Calculated properties

Within HSE06 (partly with r2SCAN force constants) + T-matrix and Boltzmann transport, a chlorine interstitial defect (Clᵢ) in 4H-silicon carbide (P6₃mc) (4H phase at 300 K, 1 × 10^20 cm^-3 of defects with charge +1, in the relaxation time approximation, ignoring scattering by free carriers) (remark: the same calculation in r2SCAN missed its lab check on dopants that give free carriers; the defect's scattering is probably a little low) is found to have a phonon frequency at 50% cumulative lattice thermal conductivity of 2.6 THz and a cutoff phonon mean free path for 50% accumulation of κ_lat of 1700 nm.
Co on C's site in C (Fd-3m) (charge -2, 3 unpaired electrons, no free-carrier scattering, 1e20 defects/cm³, 300 K, relaxation-time approximation) was studied in r2SCAN + T-matrix and Boltzmann transport (remark: this method missed its lab check on dopants that give free carriers; leaves out scattering by the defect's spin or reorientation), where its phonon frequency at 50% cumulative lattice thermal conductivity equals 5.4 THz and its cutoff phonon mean free path for 50% accumulation of κ_lat equals 740 nm.
Interstitial As in wurtzite GaN (P63mc) (charge +3, no free-carrier scattering, 1e20 defects/cm³, 300 K, relaxation-time approximation) was studied in r2SCAN + T-matrix and Boltzmann transport (remark: this method missed its lab check on dopants that give free carriers; the defect's scattering is probably a little low), where its phonon frequency at 50% cumulative lattice thermal conductivity equals 2.0 THz and its cutoff phonon mean free path for 50% accumulation of κ_lat equals 450 nm.
Within PBEsol (partly with r2SCAN force constants) + T-matrix and Boltzmann transport, a cerium substitutional on gallium (Ce_Ga) in rhombohedral ZnInGaO₄ (indium gallium zinc oxide) (R3m) (ordered model, q = +1, n_def = 1×10²⁰ cm⁻³, T = 300 K, BTE-RTA without phonon-carrier scattering) (remark: the same calculation in r2SCAN missed its lab check on dopants that give free carriers; the defect's scattering is probably a little low; the real, disordered material conducts heat much less well) is found to have a phonon frequency at 50% cumulative lattice thermal conductivity of 1.3 THz and a cutoff phonon mean free path for 50% accumulation of κ_lat of 230 nm.